formula & system & method & remark & electric quadrupole interaction constant C_Q(⁶⁷Zn) [MHz] \\
\hline
a-GaZnO (Ga:Zn = 1:2) & Zn atom (bonded to 4 O; 3.08 Å from the defect) at interstitial H (charge +1; as a hydroxyl; nearest metals Ga at 2.2 Å, Ga at 2.4 Å, Zn at 2.5 Å, Zn at 2.7 Å and Zn at 2.9 Å) & LAK on r2SCAN geometries & such values missed their lab check; a learned potential made the glass & 22.1 \\
a-InZnO (In:Zn = 1:3) & Zn atom (bonded to 4 O; 3.68 Å from the defect) at an O vacancy (charge +2; the missing O was bonded to 2 In and 2 Zn; nearest metals In at 2.4 Å, In at 2.5 Å, Zn at 2.5 Å, Zn at 2.9 Å and Zn at 2.9 Å) & LAK on r2SCAN geometries & such values missed their lab check; a learned potential made the glass; the sign means little, as η is near 1 & 10.9 \\
amorphous In-Ga-Zn-O (In:Ga:Zn = 1:3:6) & Zn atom (bonded to 4 O; 3.29 Å from the defect) at interstitial H (charge -1; as H on metal; nearest metals Zn at 1.6 Å, Zn at 1.8 Å, Ga at 2.5 Å, Zn at 3.1 Å and Zn at 3.3 Å) & HSE06 on r2SCAN geometries & such values missed their lab check; a learned potential made the glass; usually not the lowest form at this charge & -16.3 \\
a-InZnO (In:Zn = 2:1) & Zn atom (bonded to 4 O; 2.91 Å from the defect) at interstitial H (charge -1; as H on metal; nearest metals In at 1.9 Å, In at 2.0 Å, Zn at 2.9 Å, In at 3.1 Å and In at 3.1 Å) & HSE06 on r2SCAN geometries & such values missed their lab check; a learned potential made the glass; usually not the lowest form at this charge; the sign means little, as η is near 1 & 21.0 \\